Calculated properties

Within DFT (PBEsol), rutile MoO2 (P42/mnm) is found to have a D(E) averaged from about 0.2 eV below to about 0.2 eV above E_F of 0.315 states/eV per atom. Within DFT (PBE), the (11-20) surface of TaSiC2 (R3m) (4.8 Å film) is found to have a D(E) averaged from about 0.2 eV below to about 0.2 eV above E_F of 0.291 states/eV per atom.